compound; system; theory; remark; result
amorphous phase of In-Ga-Zn-O with 1:2:1 cation stoichiometry; "O atom (bonded to 1 In and 2 Ga; to 2 In and 2 Ga without the defect; 3.34 Å from the defect) at an O vacancy holding one H (charge -1; as H on metal; the missing O was bonded to 1 In and 2 Ga; nearest metals Ga at 1.7 Å, Ga at 2.1 Å, Ga at 2.5 Å, In at 3.2 Å and In at 3.4 Å)"; LAK on r2SCAN geometries; "such values missed their lab check; a learned potential made the glass; metals trap two of the electrons, and in HSE06 such forms are almost never as stable as charge +1; includes a lasting rearrangement of the glass"; ¹⁷O quadrupole coupling C_Q (eQV_zz/h) 4.41 MHz
amorphous In-Ga-O with In:Ga = 2:1; "O atom (bonded to 3 In and 1 Ga; 3.92 Å from the defect) at interstitial H (charge -1; as a hydroxyl; nearest metals Ga at 2.5 Å, In at 2.6 Å, In at 2.7 Å, Ga at 2.8 Å and In at 3.5 Å)"; HSE06 on r2SCAN geometries; "such values missed their lab check; a learned potential made the glass; it may ionize in a larger cell; metals trap two of the electrons, and in HSE06 such forms are almost never as stable as charge +1"; ¹⁷O quadrupole coupling C_Q (eQV_zz/h) -2.42 MHz
amorphous In-Zn-O with In:Zn = 2:1; O atom (bonded to 3 In and 1 Zn at 1.93 to 2.31 Å), quenched, defect-free, sample ID 8; HSE06 on r2SCAN geometries; "such values missed their lab check; a learned potential made the glass"; ¹⁷O quadrupole coupling C_Q (eQV_zz/h) -1.71 MHz
amorphous In-Ga-O with In:Ga = 1:5; O atom (bonded to 1 In and 2 Ga at 1.81 to 2.12 Å), quenched, defect-free, sample ID 8; HSE06 on r2SCAN geometries; "such values missed their lab check; a learned potential made the glass"; ¹⁷O quadrupole coupling C_Q (eQV_zz/h) 5.62 MHz
InGaZnO4 (amorphous, low density, 5.53 g/cm³); "O atom (bonded to 1 In, 1 Ga and 2 Zn; to 1 Ga and 2 Zn without the defect; 2.86 Å from the defect) at an O vacancy (charge +2; the missing O was bonded to 1 In, 1 Ga and 2 Zn; nearest metals Zn at 1.5 Å, Ga at 2.3 Å, In at 2.4 Å, Ga at 3.2 Å and Zn at 3.3 Å)"; r²SCAN; "such values missed their lab check; a learned potential made the glass"; "¹⁷O quadrupole coupling C_Q (eQV_zz/h) 5.75 MHz; EFG asymmetry parameter η 0.62"
amorphous phase of In-Ga-Zn-O with 1:4:1 cation stoichiometry; "O atom (bonded to 1 In, 2 Ga and 1 Zn; 2.73 Å from the defect) at an O vacancy (charge 0; the missing O was bonded to 1 In, 1 Ga and 1 Zn; nearest metals In at 2.3 Å, Zn at 2.3 Å, Ga at 2.6 Å, Ga at 2.6 Å and Zn at 3.2 Å)"; LAK on r2SCAN geometries; "such values missed their lab check; a learned potential made the glass; it may ionize in a larger cell; includes a lasting rearrangement of the glass"; ¹⁷O quadrupole coupling C_Q (eQV_zz/h) -1.78 MHz
amorphous In-Ga oxide (In:Ga = 1:1); O atom (bonded to 2 In and 1 Ga at 1.85 to 2.10 Å), defect-free, quenched sample 7; r²SCAN; "such values missed their lab check; a learned potential made the glass"; "¹⁷O quadrupole coupling C_Q (eQV_zz/h) 4.06 MHz; EFG asymmetry parameter η 0.20"
amorphous Ga-Zn-O with Ga:Zn = 1:2; "O atom (bonded to 4 Zn; 2.81 Å from the defect) at an O vacancy (charge 0; the missing O was bonded to 1 Ga and 3 Zn; nearest metals Zn at 1.4 Å, Ga at 1.7 Å, Zn at 1.9 Å, Zn at 2.4 Å and Zn at 3.4 Å)"; HSE06 on r2SCAN geometries; "such values missed their lab check; a learned potential made the glass"; ¹⁷O quadrupole coupling C_Q (eQV_zz/h) -1.77 MHz
amorphous phase of In-Ga-Zn-O with 2:1:3 cation stoichiometry; "O atom (bonded to 1 In and 4 Zn; 3.13 Å from the defect) at an O vacancy (charge +2; the missing O was bonded to 2 In and 1 Zn; nearest metals Zn at 2.4 Å, Zn at 2.6 Å, In at 2.7 Å, In at 3.0 Å and In at 3.1 Å)"; HSE06 on r2SCAN geometries; "such values missed their lab check; a learned potential made the glass"; ¹⁷O quadrupole coupling C_Q (eQV_zz/h) -1.94 MHz
amorphous phase of In-Ga-Zn-O with 1:1:2 cation stoichiometry; "O atom (bonded to 1 In, 1 Ga and 2 Zn; 2.94 Å from the defect) at interstitial H (charge -1; as H on metal; nearest metals Zn at 1.6 Å, Zn at 1.9 Å, Ga at 2.5 Å, Zn at 2.6 Å and Ga at 3.0 Å)"; HSE06 on r2SCAN geometries; "such values missed their lab check; a learned potential made the glass; usually not the lowest form at this charge"; ¹⁷O quadrupole coupling C_Q (eQV_zz/h) -3.07 MHz
amorphous In-Zn-O with In:Zn = 1:2; "O atom (bonded to 2 In and 2 Zn; 3.00 Å from the defect) at an O vacancy (charge 0; the missing O was bonded to 2 In and 2 Zn; nearest metals In at 1.5 Å, Zn at 1.9 Å, Zn at 2.4 Å, In at 2.5 Å and Zn at 2.9 Å)"; r²SCAN; "such values missed their lab check; a learned potential made the glass; includes a lasting rearrangement of the glass"; "¹⁷O quadrupole coupling C_Q (eQV_zz/h) -2.48 MHz; EFG asymmetry parameter η 0.08"
amorphous Ga-Zn oxide (Ga:Zn = 2:1); O atom (bonded to 3 Ga at 1.85 to 2.10 Å), defect-free, quenched sample 5; r²SCAN; "such values missed their lab check; a learned potential made the glass"; "¹⁷O quadrupole coupling C_Q (eQV_zz/h) 5.36 MHz; EFG asymmetry parameter η 0.10"